DFT results

crystal & system & method & remark & ε$_∞$ (mean) \\
\hline
t-phase Hf$_{0.5}$Zr$_{0.5}$O$_2$ (space group P42/nmc) with 3.12 cation% Ga and 3.12 cation% P & stress-free, Hf$_{15}$Zr$_{15}$GaPO$_{64}$ SQS supercell, one configuration & HSE06 & not checked against measurements; the tetragonal cell is distorted, and is tetragonal only on average & 4.50 \\
monoclinic (P21/c) HfO2 with Sc on 9.38% of the cation sites and V on 9.38% of the cation sites & stress-free, one quasi-random Hf26Sc3V3O64 cell & HSE06 & not checked against measurements & 4.47 \\
tetragonal (P42/nmc) HfO2 with Tb on 18.8% of the cation sites and compensating vacancies on 4.69% of the O sites & stress-free, one quasi-random Hf26Tb6O61 cell & r²SCAN+rVV10 & not checked against measurements; the tetragonal cell is distorted, and is tetragonal only on average; nearer to cubic than to tetragonal & 4.62 \\
monoclinic (P21/c) ZrO2 with La on 12.5% of the cation sites and W on 6.25% of the cation sites & stress-free, one quasi-random Zr26La4W2O64 cell & r²SCAN+rVV10 & not checked against measurements; the monoclinic phase is strongly distorted & 4.89 \\
ZrO$_2$:(Ge,Ce) in the polar Pca2₁ phase, on 6.25% and 6.25% of cation sites respectively & stress-free, Zr$_{28}$Ge$_2$Ce$_2$O$_{64}$ SQS supercell, one configuration & PBEsol & not checked against measurements & 5.62 \\
t-phase ZrO$_2$ (space group P42/nmc) with 3.12 cation% Ge and 3.12 cation% Sn & stress-free, Zr$_{30}$GeSnO$_{64}$ SQS supercell, one configuration & LDA & not checked against measurements & 5.54 \\
C-substituted t-phase HfO$_2$ (space group P42/nmc), 3.12% of anion sites C, 3.12% of O sites vacant for charge compensation & fully relaxed Hf$_{32}$C$_2$O$_{60}$ supercell & r²SCAN & not checked against measurements; the tetragonal cell is distorted, and is tetragonal only on average & 4.97 \\
Hf$_{0.25}$Zr$_{0.75}$O$_2$ with the monoclinic P21/c structure and 3.12% cationic substitution by Si & stress-free, Zr$_{24}$Hf$_7$SiO$_{64}$ SQS supercell, one configuration & HSE06 & not checked against measurements & 4.41 \\